Simulation summary

* MoCl adsorbed on the Mo(110) surface precovered with 5.3 × 10^14 C atoms/cm², simulation cell of 1.12 nm² in the surface plane: optB88-vdW//rev-vdW-DF2 (remark: the same calculation in rev-vdW-DF2 missed its lab check on clean surfaces; the surface itself rearranges; the layer rearranges into a higher form than its reference, and a lower one may exist; the layer has a lower arrangement that the search missed) formation energy E_f with respect to solid molybdenum and gaseous HCl and H2 -2.05 eV, adsorption energy penalty vs. the clean surface (positive = weaker binding) -1.19 eV
* amorphous SiO2 with 4.1 OH per nm², bis(diethylamino)silane adsorbed on a full inhibitor layer of (dimethylamino)trimethylsilane (bound by SiMe3(NMe2) + H* → SiC3H9* + C2H7N; 2.8 per nm²), less one molecule per cell,, 1.45 nm² cell: transition-state theory on rev-vdW-DF2//r2SCAN+rVV10 (remark: not checked against measurements; one patch of a glass that a learned potential made; the slab has a lower form; with estimated vibrations) base-10 logarithm of the rate constant for desorption of the intact molecule in s⁻¹ at 150 °C 12.6
* ZrN/Al0.67Sc0.33N/ZrN stack in short circuit ((0001)-oriented wurtzite film, Zr-terminated (111) electrodes), 8 cation layers thick, ordered alloy with zigzag minority-cation chains, rock-salt ZrN strained to match the film, abrupt single-domain model, interface with the polarization pointing toward it: r2SCAN+rVV10 (remark: not checked against measurements) d(outermost film cations–first electrode plane) 2.38 angstrom, first-layer buckling of the electrode 0.02 angstrom, net charge of the nearer electrode half by Bader partitioning, normalised to interface area 4.05 e/nm², avg. Bader charge, outermost film N -2.25 e, max. height of film N above the film's terminating cation layer -0.43 angstrom
* cluster of 4 Ta atoms on the clean W termination of WC(0001), most stable of the structures adsorbed flat: r2SCAN+rVV10 minimum Ta–Ta distance within the cluster 2.71 angstrom, shortest adsorbate–W(surface) distance 2.60 angstrom, Bader charge transfer from the cluster to the support (positive when the cluster loses electrons) 0.54 e, cluster net spin magnetic moment from Hirshfeld analysis 0.0 Bohr magnetons, cluster–support adhesion energy, E_adh (gas-phase cluster fixed in the adsorbed geometry as reference, positive for binding) 17.09 eV
* isolated Al atom dissolved in bond-switching-generated amorphous SiO2 of standard density, in the 0 charge state, mean over the most stable site of each cell: r2SCAN+rVV10 on r2SCAN geometries (remark: not checked against measurements; the glass is a bond-switching model) incorporation energy with respect to bulk Al 1.66 eV, dissolution energy with respect to a free Al atom -2.08 eV
* gas-phase dissociation SiMe2(NHSiMe3)⁺ → SiMe(NHSiMe3) + CH3⁺: ωB97M-V//ωB97X-D3(BJ) (remark: not checked against measurements) fragmentation energy at 0 K 6.48 eV
* monoclinic hafnium(IV) oxide (P2_1/c, No. 14), interstitial Fe (Fe_i) diffusion, path: the lowest for long-range travel, charge +3: hybrid DFT (HSE06) (remark: a change of spin could lower the barrier; a rival form or path lies close; not checked against measurements) volume of migration, defined as +∂E_m/∂p 7.2 Å³
* cyclo[CH(SiCl2)CHCHCHCH]* → cyclo[CH(SiCl)CHCHCHCH]* + Cl* on the Si-terminated (10-12) surface of NbSi2: rev-vdW-DF2 r(Si···Cl) of the scissile bond in the transition structure 2.71 angstrom, absolute value of the transition-state imaginary frequency, frozen slab 129 cm^-1, net adsorbate charge at the transition state from Bader analysis -1.82 e, zero-point vibrational energy correction to the forward reaction barrier -0.02 eV
* C15 Laves phase TaV2, r2SCAN-relaxed structure: r2SCAN + SOC + Boltzmann transport with a constant relaxation time (remark: the same calculation in r2SCAN missed its lab check on Hall coefficients for a constant mean free path) ordinary Hall effect (OHE) coefficient at 295 K (weak field, negative for electrons) 3.40 ×10⁻¹⁰ m³/C
* t-phase (P42/nmc) Hf0.5Zr0.5O2 with Al dopants on 6.25% of cation sites and both compensating (1.56%) and uncompensated (1.56%) vacancies on the O sublattice, relaxed lattice parameters and positions (zero stress), one Hf15Zr15Al2O62 SQS, no configurational averaging: DFT (r2SCAN) (remark: not checked against measurements; the tetragonal cell is distorted, and is tetragonal only on average) shortest lattice parameter of the pseudocubic cell 5.060 angstrom, intermediate axis length of the pseudocubic unit cell 5.062 angstrom, max(a_pc, b_pc, c_pc) 5.198 angstrom
* the gas-phase dissociation TiCl3(OSiH3)⁻ → TiCl3 + SiH3O⁻: ωB97M-V//ωB97X-D3(BJ) (remark: not checked against measurements; unsure, as CCSD(T) disagrees) fragmentation energy at 0 K 4.00 eV
* ditantalum carbide (Ta2C) (P-3m1, No. 164), substitutional Si on the C site, rich conditions defined by equilibrium with the elemental solids or by vacancy formation energies falling to zero, other intermetallic or compound phases disregarded: PBEsol on r2SCAN geometries (remark: not checked against measurements) solution energy of Si under Ta-rich conditions, relative to bulk Si 1.98 eV, solution energy of Si under C-rich conditions, relative to bulk Si 3.98 eV
* gallium and tantalum co-doped tetragonal-phase Hf0.5Zr0.5O2 (P42/nmc), at 6.25% and 6.25% of cation sites, respectively, relaxed lattice parameters and positions (zero stress), one Hf14Zr14Ga2Ta2O64 SQS, no configurational averaging: DFT-LDA (remark: the same calculation in r2SCAN+rVV10 missed its lab check; the cell is held, and may deform if free; functionals disagree widely) mean strain-clamped static permittivity, electronic plus ionic 54.0, minimum principal static dielectric constant (clamped, constant strain) 19.3, intermediate principal clamped static permittivity ε^S 65.9, largest principal low-frequency dielectric constant, clamped (fixed strain) 76.7
* Mo3Al (Pm-3n, No. 223), interstitial O (O_i) diffusion, p(O2) = 1 bar, dilute-solution approximation, compound formation neglected: r2SCAN+rVV10 + harmonic transition-state theory on rescaled r2SCAN geometries and vibrations (remark: not checked against measurements) base-10 logarithm of the permeability in atoms per meter per second at 100 °C 13.0, base-10 logarithm of the permeability in atoms per meter per second at 400 °C 15.3, base-10 logarithm of the permeability in atoms per meter per second at 800 °C 16.4
* amorphous InGaZnO4 (cooled at 270 K/ps), O atom (bonded to 1 In, 1 Ga and 1 Zn at 1.84 to 2.02 Å), defect-free, quenched sample 7: r2SCAN with semicore states (remark: such values missed their lab check; a learned potential made the glass) ¹⁷O QCC (C_Q) 5.03 MHz
* Br–H bond cleavage in adsorbed HBr, leaving Br* and H*, on tetragonal WSi2(112) with Si termination: harmonic transition-state theory on optB88-vdW//rev-vdW-DF2 (remark: the same calculation in rev-vdW-DF2 missed its lab check on barriers) decadic logarithm of the forward rate coefficient in s⁻¹ at 200 °C 12.3, decadic logarithm of the forward rate coefficient in s⁻¹ at 300 °C 12.2, decadic logarithm of the forward rate coefficient in s⁻¹ at 400 °C 12.2, lg(k_rev/s⁻¹) at 300 °C, site-normalised, unit coverages -3.4, log10 of the reaction probability per gas-surface collision at 300 °C -0.1
* gaseous TiClI, name: chloroiodotitanium: B2GP-PLYP-D3(BJ)//ωB97X-D3(BJ) (remark: the singlet is spin-contaminated, so the true gap is probably about twice this) electronic energy difference (singlet minus triplet) 0.45 eV
* gas-phase reaction W(NtBu)2(NMe2)2 + HF → W(NtBu)2F(NMe2) + HNMe2: ωB97M-V//PBE0-D3(BJ) (remark: not checked against measurements; the reactants first form a complex; the barrier from the reactants' complex may be much higher) enthalpy of activation at 298 K (one step, relative to separated reactants) -25.5 kJ/mol, single-step activation free energy from separated reactants at 298 K and 1 bar 23 kJ/mol, single-step activation free energy from separated reactants at 500 K and 1 bar 56 kJ/mol, single-step activation free energy from separated reactants at 700 K and 1 bar 88 kJ/mol
* an isolated pair of neutral N and Ge atoms, lowest electronic state found, positive if the Ge end is positive: scalar-relativistic r2SCAN net electric dipole at a pair distance of 0.9 Å 0.09 D, net electric dipole at a pair distance of 1 Å 0.82 D, net electric dipole at a pair distance of 1.1 Å 1.29 D, net electric dipole at a pair distance of 1.2 Å 1.66 D, net electric dipole at a pair distance of 1.3 Å 1.96 D, net electric dipole at a pair distance of 1.4 Å 2.24 D
* gaseous TaHF⁻, anion of: fluorohydridotantalum: ωB97M-V//ωB97X-D3(BJ) spin multiplicity of the ground state 3
* rhodium aluminide (RhAl) (Pm-3m, No. 221), substrate-free layer, 0.63 nm thick, parallel to the (110) plane, 3 layers of atoms, upper face decorated with ordered nitrogen adatoms (8 nm⁻²), J ∥ [001], T = 300 K: DFT (r2SCAN) (remark: not checked against measurements; magnetic here, unlike the bulk, perhaps spuriously; functionals differ widely on its moments; the adsorbed layer is unstable against desorbing as molecules) width-normalised Sharvin conductance G_Sh/W 6.32 G₀/nm, area-specific ballistic conductance G_bal/A 0.775 ×10¹⁵ S/m², (G_bal/A)/(G_bal/A)_bulk 1.65, electrical conductivity normalized to the bulk value for the same constant relaxation time 1.15, G↑/(G↑ + G↓) in the ballistic limit (↑ = majority spin) 50 %, ballistic conductance ratio G/G_clean (same crystallographic direction) 0.934
* La in place of Hf at the 180° domain wall on (110) in polar orthorhombic (Pca21) Hf0.5Zr0.5O2, with the tetragonal pattern reversed and the polar layers in register, cations ordered in planes that alternate along c, charge -1, defect at (0, 0, 0) of the non-polar parent's cell, one defect per 74 Å² of wall, wall moving with oxygen crossing the cation plane: LDA on r2SCAN+rVV10 geometries (remark: not checked against measurements; depends on the cell's width) activation energy for motion of an equal area of pristine domain wall 0.257 eV
* bilayer of α-In2Se3-type Ga2S3 (fourfold side down) on α-In2Se3-type Ga2S3 (fourfold side up) sliding from AcBbA BcCaB to AcBbA CaAbC stacking, stacking order: bottom → top, anions: uppercase: r2SCAN+rVV10 (remark: this method missed its lab check) Frenkel–Kontorova width of a shear-type domain wall 3.97 nm
* diamond cubic Si (Fd-3m), Pt on Si's site next to interstitial O, charge -1, Cs symmetry, local vibrational mode: the 2nd highest of 2, mostly of atoms other than the defect's O: DFT (r2SCAN) harmonic vibrational wavenumber 597 cm^-1, ω_harm (64-site cell, 1 k-point) 592 cm^-1
* diffusion of oxygen along the Σ3 (111)[1-10] symmetrical tilt grain boundary in face-centered cubic aluminum: DFT (r2SCAN) (remark: this method missed its lab check) energy penalty for substitutional occupancy by O relative to its most stable state there 0.65 eV, E(O_i) − E(most stable O state there) 0.00 eV
* 3C-gallium monophosphide, substitutional Ge on the P site, energetically preferred configuration in each charge state: hybrid DFT (HSE06) (remark: not checked against measurements) minimum principal component of the elastic dipole tensor for q = 0 (positive = expansive) -0.1 eV, intermediate principal elastic dipole component, charge 0 (sign convention: positive = expansive) 5.6 eV, maximum eigenvalue of the elastic dipole tensor P_ij for q = 0 (positive = expansive) 5.6 eV
* gas-phase dissociative electron attachment e⁻ + Hf(MeCp)Me → Hf(MeCp)⁻ + CH3: B2GP-PLYP-D3(BJ)//ωB97X-D3(BJ) (remark: not checked against measurements; a ground state's spin is unsure; spin-contaminated) thermochemical reaction threshold ΔE(0 K) 2.81 eV
* zirconium monosilicide (ZrSi) (Cmcm, No. 63), off-stoichiometric, +0.2 at.% Zr: r2SCAN + transition-state theory with r2SCAN vibrations (remark: this method missed its lab check on diffusion in compounds; a lower path may exist) activation energy for net-transport (not tracer) diffusion of Zr along the b axis at 300 °C 4.47 eV, lg D of Zr parallel to b at 100 °C, mass-transport diffusivity rather than tracer diffusivity, D in cm² s⁻¹ -63.0, lg D of Zr parallel to b at 300 °C, mass-transport diffusivity rather than tracer diffusivity, D in cm² s⁻¹ -41.9, lg D of Zr parallel to b at 400 °C, mass-transport diffusivity rather than tracer diffusivity, D in cm² s⁻¹ -36.0, frequency factor D_0 of the zirconium net-transport diffusivity (not the tracer value), b-axis direction 0.003 cm²/s, V_a of D_Zr parallel to the b-axis (net-transport diffusivity, not tracer) 0.78 atomic volumes
* Si dangling bond (backed by two Ge and one Si) with added O near the interface of HfO2/SiO2 on Si0.75Ge0.25(001) strained to Si, 0.6 Å into the Si0.75Ge0.25 from interface 4, lower (001) face of Si0.75Ge0.25 against SiO2: hybrid DFT (HSE06) (remark: one site in one model; the passivant also bonds to other atoms) integrated spin density in charge state -1 0.00 Bohr magnetons, d(O–Si), shortest bond of the O atom, q = -1 1.613 angstrom, IAO-based partial atomic charge on O at total charge -1 -0.91 e
* H2(ads) on Rh(111) precovered with cyclopentadienyl (Cp) groups at 2.5 per nm², simulation cell of 1.57 nm² in the surface plane: rev-vdW-DF2 (remark: this method missed its lab check on clean surfaces; an adsorbed state may be short-lived) adsorption energy (negative values indicate binding) -0.22 eV
* Ru(0001), with a quarter layer of O in hcp hollows (2×2), surface Ru atom (bonded to 9 Ru, and to 2 C of the adsorbate; 1.1 Å below the adsorbate-free surface's top heavy atom; one of 2 alike) beside intact adsorbed benzaldehyde, coverage 0.99 per nm²: r2SCAN ΔSCF on r2SCAN+rVV10 geometries (remark: its lab check passed, but had no case like this; a bond of the surface opens) Ru 3d5/2 BE (vs. E_F, one-point calibration to experiment) 279.56 eV, binding energy offset of the ruthenium 3d5/2 photoemission peak from the substrate's own peak -0.44 eV, initial-state part of BE(Ru 3d5/2) − BE(substrate Ru 3d5/2) -0.41 eV, final-state (screening) contribution to the Ru 3d5/2 binding energy shift from the substrate line -0.03 eV
* 4H-carborundum, vacancy-assisted diffusion of substitutional Sn on Si sites, path: the lowest for long-range travel within one plane, charge 0: DFT (PBEsol) (remark: a rival form or path lies close; the supercell may bias an open shell's anisotropy; not checked against measurements) slope of migration energy vs. tensile biaxial strain in the (001) plane -335 meV/%, minimum strain derivative of the migration barrier over orientations, uniaxial stress along [100] (tensile strain positive) -194 meV/%, upper limit over orientations of the slope of hopping barrier versus tensile strain, uniaxial loading along [100] -27 meV/%